Computed values

At the PBE0 level, Ru4Te5Se3 (R3) (remark: doubtful: it includes the strain energy of another functional's geometry) shows a mixing energy relative to RuTe2 and RuSe2 in the Pa-3 structure of 26.32 meV per atom.